DFT results

Q: What does DFT-r2SCAN give for La3CuZrS7 [P63] (-2.4% biaxial strain in the (10-10) plane)?
A: The electron effective mass is 0.81 m_e.

Task: estimate the DFT-HSE06 result for KNaSe [P4/nmm].
Answer: electron effective mass 0.26 m_e

Q: What does DFT-PBEsol give for scheelite-type SrMoO4 [I41/a] (at 4 GPa)?
A: The electron effective mass is 2.43 m_e.

Task: estimate the DFT-r2SCAN result for Ca2CrVO6 [C2/m] (remark: doubtful).
Answer: electron effective mass 0.92 m_e

Q: What does HLE16 give for Cs2SCl2Br4 [I4/mmm]?
A: The electron effective mass is 1.08 m_e.

Q: What does r2SCAN+D3(BJ) give for C8H7ClO2Ru [P-1] (at 2 GPa) (remark: doubtful)?
A: The electron effective mass is 3.39 m_e.

Q: What does DFT-PBEsol give for CdGeO3 [R-3c]?
A: The electron effective mass is 0.18 m_e.

Task: estimate the HLE16 result for corundum-type In2O3 [R-3c] (+6.75% shear strain between [1-100] and [11-20]).
Answer: electron effective mass 0.23 m_e
As measured, unstrained In2O3 (cubic, Ia-3) has an electron mass of 0.3 m_e.

Q: What does rSCAN give for a two-dimensional (2D) nanosheet of Ge3TeSeS4 (on the lattice of Sn3TeSeS4) (remark: doubtful)?
A: The electron effective mass is 0.35 m_e.

Q: What does DFT-PBEsol give for a two-dimensional (2D) nanosheet of InSiTe3 (+3% biaxial strain in its plane) (remark: doubtful: two programs disagree under PBEsol)?
A: The electron effective mass is 0.12 m_e.

Q: What does rev-vdW-DF2 give for Lu2S3 [R-3m] (-1% biaxial strain in the (0001) plane)?
A: The electron effective mass is 0.52 m_e.

Task: estimate the PBEsol+D3(BJ) result for InGa7Se7S [P3m1] (+3% biaxial strain in the (0001) plane) (remark: doubtful: the gap is so narrow that the bands may be inverted).
Answer: electron effective mass 0.08 m_e